Computed values

non-crystalline InGaZnO4 formed by cooling at 270 kelvin per picosecond, Zn atom (bonded to 4 O; 3.80 Å from the defect) at interstitial H (charge -1; as H on metal; nearest metals In at 1.8 Å, Zn at 2.1 Å, In at 2.8 Å, Ga at 3.1 Å and Zn at 3.3 Å) by LAK on r2SCAN geometries (remark: such values missed their lab check; a learned potential made the glass; usually not the lowest form at this charge; includes a lasting rearrangement of the glass) => zinc-67 quadrupolar coupling C_Q -27.3 MHz